LDA+SOC run on orthorhombic HfTi₂O [#65] finished: average DOS within approximately ±0.2 eV of the Fermi level = 0.553 states/eV per atom, mean carrier speed at the Fermi energy = 3.122 10⁵ m/s
HSE06 run on rhombohedral Cu₂Ga₂O₅ [#160] finished: average DOS within approximately ±0.2 eV of the Fermi level = 0.153 states/eV per atom, electron spin polarization in an energy window around EF = -100 %, maximum local spin moment = 0.666 μB
PBEsol run on BaIrGe [P4/nmm], -1.5% biaxial strain in the (001) plane finished: average DOS within approximately ±0.2 eV of the Fermi level = 0.758 states/eV per atom, elastic strain energy = 4.741 meV/atom, half-trace of the in-plane stress tensor (compression negative) = -1.794 GPa
HSE06 run on orthorhombic Eu₂Pd₃ [#71] finished: average DOS within approximately ±0.2 eV of the Fermi level = 0.255 states/eV per atom, electron spin polarization in an energy window around EF = -4.81 %, maximum local spin moment = 6.967 μB
r2SCAN run on tetragonal Sc₂HfCdC [#123] finished: average DOS within approximately ±0.2 eV of the Fermi level = 0.452 states/eV per atom
PBEsol run on tetragonal Cu₄AgAl₅ [#123] finished: average DOS within approximately ±0.2 eV of the Fermi level = 0.330 states/eV per atom
optB88-vdW run on orthorhombic YScPdCu [#38] finished: average DOS within approximately ±0.2 eV of the Fermi level = 0.730 states/eV per atom, mean carrier speed at the Fermi energy = 3.591 10⁵ m/s
GAM run on rhombohedral Zn₃Ga [#166] (remark: doubtful: it relaxed to a cell whose proportions differ from the given one's by over 8%) finished: average DOS within approximately ±0.2 eV of the Fermi level = 0.266 states/eV per atom, mean carrier speed at the Fermi energy = 12.54 10⁵ m/s
LDA run on ZnAl3 [P-6m2] finished: average DOS within approximately ±0.2 eV of the Fermi level = 0.412 states/eV per atom, mean carrier speed at the Fermi energy = 10.61 10⁵ m/s
HSE06 run on MAX-phase Ti₂CGe, (101̄0) biaxial strain, ε = +1.5% finished: average DOS within approximately ±0.2 eV of the Fermi level = 0.302 states/eV per atom, elastic strain energy = 7.148 meV/atom, half-trace of the in-plane stress tensor (compression negative) = 5.650 GPa
PBEsol run on AuCd-type NbPt finished: average DOS within approximately ±0.2 eV of the Fermi level = 0.834 states/eV per atom, mean carrier speed at the Fermi energy = 4.138 10⁵ m/s, Hill shear modulus = 120.5 GPa, isotropic Young's modulus in the Voigt–Reuss–Hill (VRH) scheme = 312.4 GPa, VRH Poisson's ratio = 0.296, aggregate compressional wave velocity VP = 5.256 km s⁻¹
r2SCAN run on trigonal AuGeBi [#156] finished: average DOS within approximately ±0.2 eV of the Fermi level = 0.447 states/eV per atom, mean carrier speed at the Fermi energy = 11.35 10⁵ m/s, Hill shear modulus = 7.86 GPa, isotropic Young's modulus in the Voigt–Reuss–Hill (VRH) scheme = 22.29 GPa, elastic stiffness c11 = 60.87 GPa, elastic stiffness c12 = 35.22 GPa